At the HSE06 level, the Ga_i–S_O center in β-gallium(III) oxide (remark: S_O–Ga_i(+7) may not be converged; S_O–Ga_i(+5) may not be converged) shows an E(+7/+5) - E_VBM of 0.41 eV and an E_CBM - E(+7/+5) of 3.77 eV.
According to HSE06, Se on Zn's site in CdZn4Se5 (R3m) (site 3a at 0 0 0.8) (remark: further charges may be stable) has an E(+1/0) - E_VBM of 0.28 eV, an E_CBM - E(+1/0) of 1.63 eV, an E(0/-2) - E_VBM of 1.65 eV and an E_CBM - E(0/-2) of 0.26 eV.
According to r2SCAN with HSE06 band edges, Mg_Cu in Cu3GaAl2Se6 (C2, monoclinic) (4c position, (x, y, z) = (0.17, 0.75, 0.83)) has an E(+1/0) - E_VBM of 1.89 eV and an E_CBM - E(+1/0) of 0.02 eV.
According to r2SCAN with HSE06 band edges, V_Si in MgAl2SiN4 (I-42m, tetragonal) (remark: further charges may be stable) has an E(-1/-2) - E_VBM of 3.41 eV and an E_CBM - E(-1/-2) of 1.08 eV.
According to HSE06, Mg vacancy in T2-MgAl2C2 (P-3m1) (remark: further charges may be stable) has an E(0/-1) - E_VBM of 0.02 eV, an E_CBM - E(0/-1) of 2.47 eV, an E(-1/-2) - E_VBM of 0.09 eV and an E_CBM - E(-1/-2) of 2.40 eV.
At the HSE06 level, P_S in strontium disulfide (SrS2) (I4/mcm, tetragonal) (remark: further charges may be stable) shows an E(0/-1) - E_VBM of 0.55 eV and an E_CBM - E(0/-1) of 1.80 eV.
According to r2SCAN+rVV10 with HSE06 band edges, interstitial H in Rb3Ac2BiS6 (C2/m) has an E(+1/-1) - E_VBM of 2.14 eV and an E_CBM - E(+1/-1) of 1.62 eV.
At the HSE06 level, Ga on Ge's site next to N on O's site in rutile GeO2 (P42/mnm) (remark: Ga_Ge–N_O(+4) may not be converged; Ga_Ge–N_O(+3) has rearranged away from the named sites) shows an E(+4/+3) - E_VBM of 0.79 eV and an E_CBM - E(+4/+3) of 2.95 eV.
According to DD-RSH-CAM, As_Si in α-quartz silicon dioxide (P3221, trigonal) has an E(+1/0) - E_VBM of 6.81 eV, an E_CBM - E(+1/0) of 4.13 eV, an E(0/-1) - E_VBM of 6.85 eV and an E_CBM - E(0/-1) of 4.09 eV.
At the HSE06 level, In on Ag's site in AgIn3P2Se2 (P-4m2) (remark: further charges may be stable) shows an E(+2/+1) - E_VBM of 0.90 eV, an E_CBM - E(+2/+1) of 0.04 eV, an E(+1/0) - E_VBM of 0.93 eV and an E_CBM - E(+1/0) of 0.01 eV.
According to r2SCAN+rVV10 with HSE06 band edges, Te on Cd's site in Cd4TeSe3 (P-43m) has an E(+2/+1) - E_VBM of 0.34 eV, an E_CBM - E(+2/+1) of 1.06 eV, an E(+1/0) - E_VBM of 0.61 eV and an E_CBM - E(+1/0) of 0.79 eV.
According to r2SCAN with HSE06 band edges, O vacancy in Y6SeO12 (R-3) (site 18f at 0.04 0.18 0.89) (remark: further charges may be stable) has an E(+2/+1) - E_VBM of 1.78 eV, an E_CBM - E(+2/+1) of 2.14 eV, an E(+1/0) - E_VBM of 1.79 eV and an E_CBM - E(+1/0) of 2.13 eV.
At the HSE06 level, Ge on Mg's site in Mg2GeSiN4 (Pmn21) (remark: further charges may be stable) shows an E(+2/0) - E_VBM of 3.03 eV and an E_CBM - E(+2/0) of 0.94 eV.
According to r2SCAN, the Ca_Ga–Ca_Ga center in gallium(III) nitride (GaN) has an E(-1/-2) - E_VBM of 0.77 eV.
At the HSE06 level, Cl_O in PtO2N2 (R-3m, rhombohedral) shows an E(+1/0) - E_VBM of 1.63 eV and an E_CBM - E(+1/0) of 1.72 eV.
According to HSE06, Se_i in Mg3Te2Se (Cc, monoclinic) has an E(+2/+1) - E_VBM of 0.10 eV, an E_CBM - E(+2/+1) of 3.10 eV, an E(+1/0) - E_VBM of 0.50 eV, an E_CBM - E(+1/0) of 2.70 eV, an E(0/-2) - E_VBM of 2.40 eV and an E_CBM - E(0/-2) of 0.81 eV.
At the HSE06 level, Al on C's site next to Be on C's site in C (Fd-3m) shows an E(+1/0) - E_VBM of 0.56 eV, an E_CBM - E(+1/0) of 4.75 eV, an E(0/-1) - E_VBM of 1.25 eV and an E_CBM - E(0/-1) of 4.05 eV.
According to r2SCAN+rVV10 with HSE06 band edges, Mg_Tm in CsTmS2 (R-3m, rhombohedral) (remark: 4f levels left out) has an E(0/-1) - E_VBM of 0.59 eV and an E_CBM - E(0/-1) of 2.41 eV.
According to DD-RSH-CAM, H_i in ordered InAs0.75P0.25 (P-43m, cubic) has an E(+1/0) - E_VBM of 0.71 eV and an E_CBM - E(+1/0) of 0.00 eV.
At the r2SCAN+rVV10 with HSE06 band edges level, V_S in ordered CdTe0.75S0.25 (Pmm2, orthorhombic) shows an E(+2/0) - E_VBM of 0.60 eV and an E_CBM - E(+2/0) of 0.75 eV.
At the HSE06 level, Cl_O in lutetium tantalate (LuTaO4) (I41/a, tetragonal) (remark: further charges may be stable) shows an E(+1/-1) - E_VBM of 4.65 eV and an E_CBM - E(+1/-1) of 1.36 eV.
According to HSE06, Ga on Zn's site in ZnGaON (Pca21) has an E(+1/0) - E_VBM of 2.65 eV and an E_CBM - E(+1/0) of 0.03 eV.
At the HSE06 level, O vacancy in BaMoO3(SeO3) (P21/c) (site 4e at 0.11 0.61 0.0) (remark: further charges may be stable; From another starting structure this defect rearranged the whole cell, so a lower form exists, its energies are upper limits, and its levels may be wrong) shows an E(+2/+1) - E_VBM of 1.98 eV, an E_CBM - E(+2/+1) of 2.44 eV, an E(+1/0) - E_VBM of 2.48 eV and an E_CBM - E(+1/0) of 1.95 eV.
According to r2SCAN with HSE06 band edges, V_Mg in Mg6GeO8 (Fm-3m, cubic) has an E(-1/-2) - E_VBM of 2.50 eV and an E_CBM - E(-1/-2) of 3.69 eV.